compound  symmetry  functional  formation energy [eV/atom]
trigonal Be₁₄UC₈  #164  r2SCAN  -0.26